According to DFT-PBEsol, MgZnTe2 (P-4m2) (-3% biaxial strain in the (001) plane) has a shear modulus (Hill average) of 15.06 GPa, a Young's modulus (Hill average) of 40.91 GPa, an elastic constant C11 of 77.16 GPa, an elastic constant C12 of 24.66 GPa and an elastic constant C13 of 39.47 GPa.